Q: What does LAK give for TiPdGe (#62) (structure optimized with r2SCAN, axes chosen so that c > a > b) (remark: its Fermi surface is small, so slight doping could change this greatly)?
A: The areal ballistic conductance for transport normal to the (001) plane is 0.0442 ×10¹⁵ S/m², the areal ballistic conductance for transport normal to the (100) plane is 0.0398 ×10¹⁵ S/m², the areal ballistic conductance for transport normal to the (010) plane is 0.0524 ×10¹⁵ S/m², the areal ballistic conductance for transport normal to the (110) plane is 0.0505 ×10¹⁵ S/m², the areal ballistic conductance for transport normal to the (101) plane is 0.0413 ×10¹⁵ S/m² and the areal ballistic conductance for transport normal to the (011) plane is 0.0509 ×10¹⁵ S/m².

Q: What does HSE06 give for Ir3Sn7 (Im-3m) (r2SCAN structure) (remark: its Fermi surface is small, so slight doping could change this greatly)?
A: The areal ballistic conductance for transport normal to the (001) plane is 0.0219 ×10¹⁵ S/m², the areal ballistic conductance for transport normal to the (110) plane is 0.0214 ×10¹⁵ S/m² and the areal ballistic conductance for transport normal to the (111) plane is 0.0214 ×10¹⁵ S/m².

Task: estimate the PBEsol result for mercury (Hg) (#229) (r2SCAN lattice parameters and atomic positions) (remark: the lattice has imaginary phonons at 295 K in one or more functionals).
Answer: areal ballistic conductance for transport normal to the (001) plane 0.334 ×10¹⁵ S/m², areal ballistic conductance for transport normal to the (110) plane 0.358 ×10¹⁵ S/m² and areal ballistic conductance for transport normal to the (111) plane 0.362 ×10¹⁵ S/m²

Q: What does PBEsol give for rock-salt lutetium monosulfide (#225) (remark: not checked against measurements)?
A: The areal ballistic conductance for transport normal to the (001) plane is 0.754 ×10¹⁵ S/m², the areal ballistic conductance for transport normal to the (110) plane is 0.838 ×10¹⁵ S/m², the areal ballistic conductance for transport normal to the (111) plane is 0.869 ×10¹⁵ S/m² and the ⟨G/A⟩ in the ballistic limit, averaged over all plane normals is 0.824 ×10¹⁵ S/m².

Q: What does HSE06 give for cubic CaAuBi (r2SCAN lattice parameters and atomic positions) (remark: without dispersion, so weakly bound layers or chains may lie too far apart; its Fermi surface is small, so slight doping could change this greatly)?
A: The areal ballistic conductance for transport normal to the (001) plane is 0.0413 ×10¹⁵ S/m², the areal ballistic conductance for transport normal to the (110) plane is 0.0411 ×10¹⁵ S/m² and the areal ballistic conductance for transport normal to the (111) plane is 0.0392 ×10¹⁵ S/m².

Task: estimate the LAK result for niobium tin carbide MAX phase (remark: not checked against measurements).
Answer: areal ballistic conductance for transport normal to the (0001) plane 0.448 ×10¹⁵ S/m², areal ballistic conductance for transport normal to the (10$\bar{1}$0) plane 0.710 ×10¹⁵ S/m², areal ballistic conductance for transport normal to the (11$\bar{2}$0) plane 0.696 ×10¹⁵ S/m², areal ballistic conductance for transport normal to the (10$\bar{1}$1) plane 0.704 ×10¹⁵ S/m² and ⟨G/A⟩ in the ballistic limit, averaged over all plane normals 0.638 ×10¹⁵ S/m²

Q: What does PBEsol give for lanthanum hexaboride (LaB$_6$) (#221) (r2SCAN lattice parameters and atomic positions)?
A: The areal ballistic conductance for transport normal to the (001) plane is 0.480 ×10¹⁵ S/m², the areal ballistic conductance for transport normal to the (110) plane is 0.445 ×10¹⁵ S/m² and the areal ballistic conductance for transport normal to the (111) plane is 0.455 ×10¹⁵ S/m².

Q: What does r²SCAN give for KAu$_4$Sn$_6$ (#70) (r2SCAN-relaxed structure, a < b < c)?
A: The areal ballistic conductance for transport normal to the (111) plane is 0.319 ×10¹⁵ S/m².

Q: What does PBEsol give for ZrVP (#62) (structure optimized with r2SCAN, axes chosen so that c > a > b)?
A: The areal ballistic conductance for transport normal to the (111) plane is 0.364 ×10¹⁵ S/m².

Task: estimate the r²SCAN result for NbNiB (#63) (r2SCAN-relaxed structure, c < a < b).
Answer: areal ballistic conductance for transport normal to the (001) plane 0.510 ×10¹⁵ S/m², areal ballistic conductance for transport normal to the (100) plane 0.554 ×10¹⁵ S/m², areal ballistic conductance for transport normal to the (010) plane 0.291 ×10¹⁵ S/m², areal ballistic conductance for transport normal to the (110) plane 0.547 ×10¹⁵ S/m², areal ballistic conductance for transport normal to the (101) plane 0.527 ×10¹⁵ S/m² and areal ballistic conductance for transport normal to the (011) plane 0.500 ×10¹⁵ S/m²

Q: What does PBEsol give for Hf$_2$Pt$_3$ (#139) (r2SCAN lattice parameters and atomic positions) (remark: the lattice has imaginary phonons at 295 K in one or more functionals)?
A: The areal ballistic conductance for transport normal to the (001) plane is 0.447 ×10¹⁵ S/m², the areal ballistic conductance for transport normal to the (100) plane is 0.584 ×10¹⁵ S/m², the areal ballistic conductance for transport normal to the (110) plane is 0.613 ×10¹⁵ S/m², the areal ballistic conductance for transport normal to the (101) plane is 0.583 ×10¹⁵ S/m² and the areal ballistic conductance for transport normal to the (111) plane is 0.613 ×10¹⁵ S/m².

Q: What does HSE06 give for NiAs-type platinum monobismuthide (remark: not checked against measurements)?
A: The areal ballistic conductance for transport normal to the (0001) plane is 0.682 ×10¹⁵ S/m², the areal ballistic conductance for transport normal to the (10$\bar{1}$0) plane is 0.810 ×10¹⁵ S/m², the areal ballistic conductance for transport normal to the (11$\bar{2}$0) plane is 0.824 ×10¹⁵ S/m², the areal ballistic conductance for transport normal to the (10$\bar{1}$1) plane is 0.766 ×10¹⁵ S/m² and the ⟨G/A⟩ in the ballistic limit, averaged over all plane normals is 0.760 ×10¹⁵ S/m².